| crystal | space group | system | functional | remark | result | measured |
|---|---|---|---|---|---|---|
| K₂BaPtO₄ | I4̄m2 | - | TM | - | electronic density of states near the Fermi level (within about 0.4 eV) 0.918 states/eV per atom | - |
| BiAlO₃ | - | thin film exposing the (100) face, ~8 Å thick, indexed on the ordered crystal's axes, outermost Bi replaced by Sc | HSEsol | - | electron affinity (EA) 2.93 eV | - |
| Sc2IrAg | Fm-3m | neutral Ag vacancy, 32-atom cell | DFT (r2SCAN) | - | electronic density of states near the Fermi level (within about 0.4 eV) 0.582 states/eV per atom | - |
| GaAsS₃Se | P1 | neutral helium in an interstitial position, 36 atoms per supercell, pure elements as reference | hybrid DFT (HSE06) | doubtful: it includes the strain energy of another functional's geometry | formation energy E_f 0.59 eV | - |
| Pt8Sb | I4/mmm | neutral Sb-on-Pt antisite (next to 11 Pt and 1 Sb), 27-atom cell, Sb-rich | r²SCAN+rVV10+SOC | doubtful: it includes the strain energy of another functional's geometry | formation energy E_f -0.29 eV | - |
| Ba₂InGaO₅ | Ima2 | - | rMS-RPBEl | - | theoretical largest gap near EF 1.877 eV; theoretical energy gap between occupied and unoccupied states 1.877 eV | - |
| Cs₃Li₃Fe₃AsS₅ | P1 | middle dopant–dopant configuration | DFT (r2SCAN) | - | largest single-site spin moment (m_max) 3.386 μB | - |
| MgBe₃Po₄ | P4̄3m | - | DFT-PBEsol | - | mh* (harmonic average over directions) 0.193 m_e; G_Hill 21.37 GPa; isotropic Young's modulus in the Voigt–Reuss–Hill (VRH) scheme 55.35 GPa; highest Γ-point phonon frequency of the simulation cell 452.8 cm-1; alloy formation enthalpy from the F4̄3m parent compounds BePo and MgPo 58.57 meV per atom; VRH Poisson's ratio 0.295 | - |
| HfTa₂TiO₈ | Cm | fluorine on the oxygen site (site 4 of 8), 1 in every 24 substituted | BEEF-vdW | - | electronic density of states near the Fermi level (within about 0.4 eV) 0.196 states/eV per atom | - |
| Ag₅Al₃ | - | thin film exposing the (100) face, approximately 9 Å in thickness, {103}-oriented in the parent tetragonal frame, palladium in place of the outermost silver | DFT-PBEsol | - | mean nearest-neighbour (NN) spacing 2.619 Å; height difference Δz between the highest and lowest atoms 7.981 Å; distance from a substituted site to the nearest host atom in the film 2.471 Å | - |
| Sr₃Zn₂Sn₂ | Immm | neutral tin self-interstitial, 35 atoms per supercell, pure elements as reference | hybrid DFT (HSE06) | doubtful: it includes the strain energy of another functional's geometry | formation energy E_f 0.54 eV | - |
| ScCu₃Ga₂ | P6₃/mmc | (101̄0)-oriented surface, film 3.6 angstroms in thickness | HISS | doubtful | electronic density of states near the Fermi level (within about 0.2 eV) 0.441 states/eV per atom | - |
| Heusler ZrNi₂In | Fm3̄m | (1 1 0)-oriented surface, film 6.6 angstroms in thickness | DFT-PBEsol | - | work function φ 4.00 eV | - |
| Ir₃Co | Pmmm | - | N12 | - | electronic density of states near the Fermi level (within about 0.4 eV) 1.216 states/eV per atom; DOS spin polarization near EF -6.27 %; largest single-site spin moment (m_max) 1.126 μB | - |
| La₄CoBiSb | Amm2 | - | DFT (r2SCAN) | - | longitudinal wave speed cL in a polycrystal 2.998 km s⁻¹; aggregate shear-wave velocity VS 1.409 km s⁻¹; Debye temperature from elastic constants 151.3 K | - |
| Pd₂GeO₆ | - | nanosheet | hybrid DFT (HSE06) | - | electron affinity (EA) 5.93 eV | - |
| BaScIrO₆ | P312 | (112̄0)-oriented surface, film 8.0 angstroms in thickness | r²SCAN+rVV10 | - | work function φ 6.10 eV | - |
| MgO₈Cl₂ | P2₁/c | fluorine on the oxygen site (site 4 of 4), 1 in every 32 substituted | DFT (r2SCAN) | - | substitution energy E_sub -0.45 eV | - |
| SrB₂PtO₆ | R3̄ | - | HISS | - | theoretical largest gap near EF 5.172 eV; theoretical energy gap between occupied and unoccupied states 5.172 eV | - |
| Ta₁₀Nb₃ | P1̄ | (0 1 0)-oriented surface, film 5.4 angstroms in thickness | DFT (r2SCAN) | - | theoretical bandgap 0.00 eV | - |
| InGa₇Se₅S₃ | P3m1 | neutral sulfur vacancy (site 2 of 3), 48 atoms per supercell, pure elements as reference | r²SCAN+D3(BJ)-ATM | - | formation energy E_f 2.33 eV | - |
| BaSrAg₂Sb₂ | P3̄m1 | neutral silver vacancy, 24 atoms per supercell | MS0 | - | theoretical largest gap near EF 0.279 eV; theoretical energy gap between occupied and unoccupied states 0.000 eV | - |
| W₇Ag | Cmmm | (1 0 0)-oriented surface, film 6.3 angstroms in thickness | hybrid DFT (HSE06) | doubtful: it includes the strain energy of another functional's geometry | γ_surf 3.59 J m-2 | - |
| Sr2YCu3O6 | - | (101) film, about 11 Å thick (on the ordered crystal's own axes), with Ag for the outermost Cu | HSE12 | doubtful: this k-mesh is coarse for a metal | work function φ 4.03 eV | - |
| Sr₄Ca₃Au₂ | C2/m | - | DFT-PBEsol | - | incompressibility 21 GPa | - |
| RuNi₄Al₅ | C2/m | (1 0 0)-oriented surface, film 5.9 angstroms in thickness | hybrid DFT (HSE06) | doubtful: it includes the strain energy of another functional's geometry | γ_surf 2.00 J m-2 | - |
| Ti3Nb3Co7 | R3m | neutral Co vacancy (site 3 of 3), 52-atom cell | DFT (r2SCAN) | doubtful | electronic density of states near the Fermi level (within about 0.4 eV) 1.038 states/eV per atom; DOS spin polarization near EF -18.10 %; largest single-site spin moment (m_max) 1.791 μB | - |
| Ag5SnSe6 | C2/m | (010) surface, 11.6 Å film | DFT-PBEsol | - | γ_surf 0.51 J m-2 | - |
| HfZrN2 | P-6m2 | Ta substituting for Hf, 12.5% Ta | DFT (r2SCAN) | - | electronic density of states near the Fermi level (within about 0.4 eV) 0.255 states/eV per atom | - |
| Ca2RuH6 | Fm-3m | - | DFT (r2SCAN) | - | cell parameter a 7.185 Å | a = 7.24 Å (fluorite-type metal lattice, X-ray powder diffraction) |
| GdCuCd | P31m | Pt substituting for Cu (6-fold site), 1 in 9 | DFT-PBEsol | - | electronic density of states near the Fermi level (within about 0.4 eV) 1.000 states/eV per atom; DOS spin polarization near EF -20.08 %; total spin magnetic moment of the cell 65.54 μB; largest single-site spin moment (m_max) 7.047 μB | - |
| KNa₂Au₃As₂ | R3̄m | strontium on the sodium site, 1 in every 8 substituted | DFT-PBEsol | doubtful | substitution energy E_sub -0.94 eV | - |